| Crystal | Symmetry | Method | Average volume per atom [Å^3/atom] |
|---|---|---|---|
| LaRh | Cmcm | DFT (PBE) | 23.9 |